Simulation summary

PET-OMat-S (machine-learned potential) run on Al6AgCo3Ir2 in P-3m1 finished: formation energy from the elements = -0.58 eV atom⁻¹
MACE-MPA-0 (machine-learned potential) run on MnPS3 in C2/m (remark: doubtful: it includes the strain energy of another functional's geometry) finished: formation energy from the elements = -0.39 eV atom⁻¹
PBEsol run on V4TaN5 in P-6m2 finished: formation energy from the elements = -1.35 eV atom⁻¹
PBE run on ReMoSe4 in P-6m2 (remark: doubtful: it includes the strain energy of another functional's geometry) finished: formation energy from the elements = -0.33 eV atom⁻¹
PBE run on WMoO6 in Amm2 (remark: doubtful: it includes the strain energy of another functional's geometry) finished: formation energy from the elements = -1.97 eV atom⁻¹
r2SCAN+rVV10 run on HfZrTiO6 in P3m1 (remark: doubtful: it includes the strain energy of another functional's geometry) finished: formation energy from the elements = -3.61 eV atom⁻¹
PBE+D3 run on HgZn2SeTe2 in P3m1 finished: formation energy from the elements = -0.36 eV atom⁻¹
SevenNet-l3i5 (machine-learned potential) run on Ti2CaO5 in Cmcm finished: formation energy from the elements = -3.07 eV atom⁻¹
optB88-vdW run on PtGe3S2Se2 in Imm2 finished: formation energy from the elements = -0.25 eV atom⁻¹
PBE run on Zr5Hf2CN6 in Cm (remark: doubtful: it includes the strain energy of another functional's geometry) finished: formation energy from the elements = -1.69 eV atom⁻¹
PBE+D3 run on Zn2SSe in R3m (remark: doubtful: it includes the strain energy of another functional's geometry) finished: formation energy from the elements = -0.78 eV atom⁻¹
PBE run on Cd3Hg3S4Se2 in Cm (remark: doubtful: it includes the strain energy of another functional's geometry) finished: formation energy from the elements = -0.40 eV atom⁻¹